Si-O bond breaking by acid hydrolysis (H3O⁺, aqueous) in the Si(OH)3-OSi(OH)3 cluster model of SiO2, 2 further explicit waters, etchant at 1 mol/L, associative path | r2SCAN-D4/SMD//B3LYP-D4 (remark: this method missed its lab check; the change with temperature is unreliable; probably too high, as the hydronium must stay beside the bond) | log₁₀(k_TST/s⁻¹) per bond (80 °C, [etchant] = 1 M): -0.8 | log₁₀(k_TST/s⁻¹) per bond (160 °C, [etchant] = 1 M): 0.1
wurtzite Ga0.75Sc0.25N alloyed with Lu at 12.5% of the cation sites, stress-free, one quasi-random Ga30Sc12Lu6N48 cell | r2SCAN+rVV10 | ECN(N): 3.8 | average first-shell bond length of N: 2.005 Å
titanium-doped HfO2 in the polar Pca2_1 phase, Ti on 12.5% of cation sites, (001) film at -2% biaxial strain, one quasi-random Hf28Ti4O64 cell, single domain, axis 1 the long one and 3 along the polarization as counted from fluorite | r2SCAN+rVV10 (remark: not checked against measurements) | effective thin-film piezoelectric coefficient d33,f (substrate-clamped, along the surface normal): -1.67 pm/V
gaseous IrH3⁻, doublet, anion of: iridium trihydride | ωB97X-D3(BJ) | Hirshfeld charge on Ir: -0.48 e | minimum Hirshfeld charge on a single H atom: -0.26 e | max. Hirshfeld charge on one H atom: -0.13 e | net Hirshfeld spin population at the Ir site: 1.00 | minimum Hirshfeld spin population on any H atom: 0.00 | highest Hirshfeld-partitioned spin population at a single H center: 0.01